Calculated properties

- monoclinic HfO₂, Y on the Hf site (Y_Hf), total magnetic moment 2 μB for q = +1 and 1 μB for q = 0: DD-r2SCAN (remark: the same atoms are lower as another defect) mass-weighted structural difference ΔQ = (Σ m_i ΔR_i²)^½ between charge states +1 and 0 3.58 amu^½ Å, maximum atomic displacement between charge states +1 and 0 0.17 Å
- α-quartz O₂Si, Y on the Si site (Y_Si), total magnetic moment 1 μB for q = 0 and 0 μB for q = -1: r²SCAN (remark: it has rearranged away from the named sites) mass-weighted structural difference ΔQ = (Σ m_i ΔR_i²)^½ between charge states 0 and -1 1.88 amu^½ Å, maximum atomic displacement between charge states 0 and -1 0.14 Å
- β-N₄Si₃, interstitial Rh atom (Rhᵢ), total magnetic moment 0 μB for q = -1 and 1 μB for q = -2: DD-r2SCAN (remark: one charge is never the lowest (negative U)) mass-weighted structural difference ΔQ = (Σ m_i ΔR_i²)^½ between charge states -1 and -2 2.55 amu^½ Å, maximum atomic displacement between charge states -1 and -2 0.19 Å
- 4H-SiC [P63mc], interstitial Ta, net spin 0 μB at charge +1 and 1 μB at charge 0: HSE06 mass-weighted structural difference ΔQ = (Σ m_i ΔR_i²)^½ between charge states +1 and 0 3.41 amu^½ Å, maximum atomic displacement between charge states +1 and 0 0.41 Å
- diamond cubic Si [Fd-3m], S on Si's site next to Sn on Si's site, net spin 0 μB at charge +2 and 1 μB at charge +1: DD-r2SCAN mass-weighted structural difference ΔQ = (Σ m_i ΔR_i²)^½ between charge states +2 and +1 0.79 amu^½ Å, maximum atomic displacement between charge states +2 and +1 0.04 Å